1. RhF6 adsorbed on Rh(111): detailed balance with unit sticking on RPBE//rev-vdW-DF2 (remark: the same calculation in rev-vdW-DF2 missed its lab check on binding energies) base-10 logarithm of the desorption rate constant in s⁻¹ at 200 °C -16.1, base-10 logarithm of the desorption rate constant in s⁻¹ at 300 °C -10.6, base-10 logarithm of the desorption rate constant in s⁻¹ at 400 °C -6.7